Calculated properties

| formula | system | functional | remark | result |
|---|---|---|---|---|
| reaction SiH2Cl2* → SiH2Cl* + Cl* on Si-terminated C54-TiSi2(111) precovered with 3.9 (Cp) per nm² | 1.82 nm² cell | harmonic transition-state theory on RPBE//rev-vdW-DF2 | the layer has a lower arrangement that the search missed; the barrier may be too high, as the path starts above the reactants' lowest state; only an estimate, as no saddle converged; further bonds break past the saddle | common logarithm of the reaction probability per surface collision from the gas phase at 300 °C, layer blocking not included -19.0 |
| CH₃OH* → CH₂OH* + H* on ethylbenzene-precovered Mo(321) (1.2 molecules/nm²) | 1.67 nm² cell, PhEt: ethylbenzene | harmonic transition-state theory on rev-vdW-DF2 | this method missed its lab check on clean surfaces' barriers; any barrier to entering the layer is left out | common logarithm of the reaction probability per surface collision from the gas phase at 300 °C, layer blocking not included -1.0 |
| reaction chd* → cyclo[CH₂CHCHCHCHCH]* + H* on Ru(0001) precovered with 2.9 PF₃ per nm² | 1.02 nm² cell, chd: 1,3-cyclohexadiene | harmonic transition-state theory on r2SCAN+rVV10//rev-vdW-DF2 | the same calculation in rev-vdW-DF2 missed its lab check on clean surfaces' barriers; any barrier to entering the layer is left out; may be too fast, as any rise to the separated fragments isn't counted | common logarithm of the reaction probability per surface collision from the gas phase at 300 °C, layer blocking not included 0.0 |
| reaction Ru(dmbd)(CO)3* → Ru(dmbd)(CO)2* + CO* on Al-terminated RuAl(100) precovered with 22.3 Ru per nm² | 1.61 nm² cell, dmbd: 2,3-dimethylbutadiene | harmonic transition-state theory on optB88-vdW//rev-vdW-DF2 | the same calculation in rev-vdW-DF2 missed its lab check on clean surfaces' barriers; the search may have missed a lower arrangement of the layer; may be too fast, as any rise to the separated fragments isn't counted | log₁₀ of the surface reaction probability per collision from the gas phase at 300 °C 0.0 |
| the reaction CH3OH* → CH3O* + H* on Rh(111) precovered with 3.0 PF3 per nm² | 1.01 nm² cell | harmonic transition-state theory on RPBE//rev-vdW-DF2 | any barrier to entering the layer is left out | common logarithm of the reaction probability per surface collision from the gas phase at 300 °C, layer blocking not included -10.3 |
| surface reaction RhCl₃(ads) → RhCl₂(ads) + Cl(ads) on Al/Rh-terminated RhAl(110) with 15.8 Rh adatoms per nm² | 1.01 nm² cell | harmonic transition-state theory on rev-vdW-DF2 | this method missed its lab check on clean surfaces' barriers; the surface itself rearranges; may be too fast, as any rise to the separated fragments isn't counted | log₁₀ of the surface reaction probability per collision from the gas phase at 300 °C 0.0 |
| elementary step SiH₃CH₃* → SiH₂CH₃* + H* on tetragonal MoSi₂(112) (Si termination) with C₆H₆ pre-adsorbed at 1.8 per nm² | 1.65 nm² cell | harmonic transition-state theory on RPBE//rev-vdW-DF2 | any barrier to entering the layer is left out | common logarithm of the reaction probability per surface collision from the gas phase at 300 °C, layer blocking not included -10.7 |
| MoBr₄* → MoBr₃* + Br* over Si-terminated Mo₃Si(110) in the presence of 7.4 CH₃ per nm² | 1.35 nm² cell | harmonic transition-state theory on r2SCAN+rVV10//rev-vdW-DF2 | the same calculation in rev-vdW-DF2 missed its lab check on clean surfaces' barriers; the layer has a lower arrangement that the search missed; the barrier may be far too high, as the top wasn't joined to the reactant; any barrier to entering the layer is left out; no saddle, as the path falls straight to the products; may be too fast, as any rise to the separated fragments isn't counted | common logarithm of the reaction probability per surface collision from the gas phase at 300 °C, layer blocking not included -9.9 |